Calculations on HgAl2S4 in I-4 with r2SCAN meta-GGA yield a heat of formation of -0.99 eV per atom.